Task: estimate the r2SCAN result for 4H-zinc sulfide (P63mc, hexagonal) (P63mc starting geometry (form 2)).
Answer: energy per atom referenced to form 1 in space group P63mc 0.59 meV/atom

Task: estimate the r2SCAN result for B1 silicon carbide (remark: doubtful: it includes the strain energy of another functional's geometry).
Answer: energy per atom referenced to form 1 in space group P63mc 855.1 meV/atom